Within DFT-PBEsol, HfTiN (hafnium titanium nitride) (space group C2/m) (remark: without LO-TO splitting) is found to have a highest Γ-point phonon frequency of 595 1/cm.